According to DFT (PBEsol), a neutral vacant Sc site (Va_Sc) (next to 3 C) in trigonal CGa2NSc4 (P-3m1, #164) (32-site supercell) has a density of states within about 0.4 eV of the Fermi level of 0.627 states/eV per atom.
At the rev-vdW-DF2 level, a neutral vacant Cu site (Va_Cu) in hexagonal CuGe2La2Pd (P-6m2, #187) (24-site supercell) shows a density of states within about 0.4 eV of the Fermi level of 0.656 states/eV per atom.
According to SOGGA, tetragonal Au3BaSi (P4/nmm, #129) has a density of states within about 0.4 eV of the Fermi level of 0.429 states/eV per atom.
At the r2SCAN+rVV10 level, monoclinic Ge8Mo2RuTa (Pm, #6) shows a density of states within about 0.4 eV of the Fermi level of 0.250 states/eV per atom.